First-principles data

Calculations on RhSn4 in Ccce, No. 68 with DFT (r2SCAN) yield an interband ε2 at 3 eV of 20 and an interband ε2 at 5 eV of 7.0.
Calculations on TiNbAuGa in Pmmm with DFT (r2SCAN) yield an interband ε2 at 3 eV of 13 and an interband ε2 at 5 eV of 11.